## ordered Mg₀.₂₅Zn₀.₇₅S₀.₅Se₀.₅ (Pmm2)
r2SCAN meta-GGA results
Debye characteristic temperature from elastic data: 307.5 K

## ordered PbSn₃Se₃.₅S₀.₅ (Cm), (010)-plane biaxial strain: +1%
r²SCAN+rVV10 results
electron effective mass m*: 0.20 m₀

## TiPd₂NiGe₂ (P-4m2)
DFT (PBEsol) results
DOS within ~0.2 eV of E_F: 1.059 states/eV per atom

## ordered Pb₂Cu₂Te₀.₅S₀.₅Se₂ (P-1), (100)-plane biaxial strain: +2.4%
DFT (PBEsol) results
strain energy per atom: 2.980 meV per atom
mean in-plane stress (negative in compression): 0.821 GPa